Calculations on NbZrO4 (P4/mmm, no. 123) (+3.6% uniaxial strain along [110]) with PBEsol yield a mean transverse normal strain of -0.832 %.
Calculations on HfZrSe4 (R-3m) with MACE-MPA-0 (machine-learned potential) yield an atomic volume of 22.0 Å3/atom.
With r²SCAN, we obtain for ScYAl2N4 (P4/mmm, no. 123) (remark: doubtful) a direction-averaged optical dielectric constant of 7.542 and an isotropically averaged refractive index n(λ → ∞) of 2.746.
Calculations on sulvanite-type Cu3TaSe4 (P-43m, no. 215) (+2.4% uniaxial strain along [111], other dimensions held) with r²SCAN yield a hole effective mass (harmonic mean over directions) of 0.669 m0, a strain energy E_s of 2.550 meV per atom and an applied uniaxial stress (σ > 0 for tension) of 1.465 GPa.